DFT results

band alignment in DD-RSH-CAM (as a correction to r²SCAN) run on Sr₅LaAlHf₃Ge₂O₁₈ (Cm), (010) facet, against: GaN (remark: a learned potential puts a cut that couldn't be used 0.20 J/m² lower) finished: conduction band discontinuity ΔEc relative to GaN calculated with DD-RSH-CAM = 2.57 eV, DD-RSH-CAM barrier height Φh for holes coming from GaN = 1.53 eV, minimum carrier injection barrier from GaN (DD-RSH-CAM) = 1.53 eV